ordered CsSnBr0.25Cl2.75 (Pm) by PET-OMAD-S+D3(BJ) (machine-learned potential) -> Hill shear modulus 9.94 GPa, Young's modulus E in the Hill approximation 25.73 GPa, maximum zone-centre vibrational frequency of the computational cell 273.3 1/cm, νH 0.294, longitudinal acoustic velocity (polycrystalline average) 2.856 km/s, transverse elastic wave velocity in the polycrystal 1.542 km/s
Sr2In2Si2PN5 (P1) by DFT-PBEsol -> elastic Debye temperature θD 420.7 K
BeHg3Te4 (I-42m) by DFT (LDA) -> volume 30.0 Å³ per atom
ordered Cd0.25Hg0.25Zn0.5Se (Cm), +2% axial strain along [100] at fixed cross-section by Stillinger-Weber (force field) -> E_strain 3.186 meV/atom, uniaxial stress (+ tensile, − compressive) 1.970 GPa
BaNiZnCl6 (P312) by DFT-r2SCAN -> computed band gap 2.69 eV
HgMg3S4 (P-4m2) by DFT (LDA) -> formation energy -1.21 eV/atom
Li2HgSiSe4 (I-42m) by PET-OMAD-S+D3(BJ) (machine-learned potential) -> formation energy -0.69 eV/atom
RbKHgTe (F-43m) by DFT-PBEsol -> formation energy -0.72 eV/atom